Calculated properties

compound	space group	system	theory	remark	result
urea (CH4N2O)	-	pressurized to 4 GPa	r²SCAN+D3(BJ)	-	hole effective mass (harmonic mean over directions) 4.260 mₑ
SrB2PtO6	R-3	(0001) in-plane biaxial strain of -3.6%	PBEsol	-	hole effective mass (harmonic mean over directions) 2.320 mₑ; mean biaxial stress (tension positive) -8.018 GPa
NaLaZr2O6	P4/mmm	-	PBEsol	doubtful	hole effective mass (harmonic mean over directions) 1.653 mₑ
NaRbFrSb	P-3m1	-	TASK	doubtful	hole effective mass (harmonic mean over directions) 1.284 mₑ
CaSr2BaS4	Cmmm	-3% (001) biaxial strain, out-of-plane dimension fixed	r2SCAN	-	hole effective mass (harmonic mean over directions) 0.558 mₑ; E_strain 21.57 meV atom⁻¹; mean biaxial stress (tension positive) -4.345 GPa
Cd2K2STeSe	Cm	(001) in-plane biaxial strain of +1.5%	r2SCAN	doubtful	hole effective mass (harmonic mean over directions) 0.594 mₑ
RbBrF	I4/mmm	-	TPSS	-	hole effective mass (harmonic mean over directions) 2.346 mₑ
TiHf2SiO8	P2/m	-	GLLB-SC	-	hole effective mass (harmonic mean over directions) 2.015 mₑ
GaIrTiCa	F-43m	-	PBEsol	-	hole effective mass (harmonic mean over directions) 0.999 mₑ
AlGa2ScN4	Pmm2	-	PBEsol	-	hole effective mass (harmonic mean over directions) 1.414 mₑ; Voigt–Reuss–Hill shear modulus 74.86 GPa; modulus of elasticity (Hill average) 196.7 GPa; median optical transition energy 6.383 eV; isotropic Poisson ratio (VRH) 0.314
AlYCO	R-3m	-2.4% uniaxial deformation along [11-20]	MS0	-	hole effective mass (harmonic mean over directions) 0.440 mₑ
elemental chlorine	Pbca	pressurized to 4 GPa	r²SCAN+rVV10	-	hole effective mass (harmonic mean over directions) 1.607 mₑ